Simulation summary

AuSeCl (P-1, #2) by rVV10 => theoretical smallest direct gap 0.604 eV
BaAl2S4 (barium thioaluminate) (I422, #97) by SG4 => theoretical smallest direct gap 3.905 eV [experiment: BaAl2S4 (cubic, Pa-3): band gap 4.1 eV]
CdPbNa2Cl6 (R3, #146), uniaxial [1-100] strain of +1.5% by PBEsol+D3 => theoretical smallest direct gap 3.639 eV
ZnMgSeTe (R3m, #160), (0001)-plane biaxial strain: +1.6% by DSH => theoretical smallest direct gap 2.848 eV
AlSc2F9 (P-3m1, #164), (0001)-plane biaxial strain: -2.4% by DFT-HSE06 => theoretical smallest direct gap 9.069 eV, energy relative to the unstrained structure 6.981 meV atom⁻¹, average in-plane stress (tensile positive) -2.917 GPa
SnCu2BeSeS3 (P1, #1), under 20 GPa by DFT-HSE06 => theoretical smallest direct gap 2.126 eV
CdMgK2Sb2 (P-4m2, #115) by DFT-HSE06 => theoretical smallest direct gap 1.066 eV
ScSeF (C2/m), +2.25% biaxial strain in the (001) plane by GW (G₀W₀@r²SCAN) => theoretical smallest direct gap 3.413 eV
PbZn3S4 (P-43m), on the lattice of HgZn3S4 by DD-r²SCANH => theoretical smallest direct gap 2.725 eV
YCaAsS (R3m, #160) by DFT-HSE06 => theoretical smallest direct gap 1.816 eV
In2AlSb3 (C2221) by HSE12 => theoretical smallest direct gap 1.130 eV
Al2BP3 (P3m1, #156), uniaxial [0001] strain of +2% by GW (G₀W₀@HSE06) => theoretical smallest direct gap 2.506 eV